La6SnBi (space group P4/mmm), Sn-site In, on 1 of 4 sublattice sites
functional: HSE06
substitution energy E_sub: 0.74 eV

Li2Nb2Se3S (space group P3m1), Nb-site W (next to 3 S and 3 Se), on 1 of 8 sublattice sites
functional: SevenNet-0 (machine-learned potential)
substitution energy E_sub: 1.98 eV

InAl5P6 (space group C222), P-site S (next to 3 Al and 1 In), on 1 of 12 sublattice sites
functional: LAK
remark: doubtful: it includes the strain energy of another functional's geometry
substitution energy E_sub: 0.69 eV

D03-ordered triiron aluminide, Fe-site As (next to 8 Fe), on 1 of 24 sublattice sites
functional: SOGGA11
remark: doubtful: it includes the strain energy of another functional's geometry
substitution energy E_sub: -0.09 eV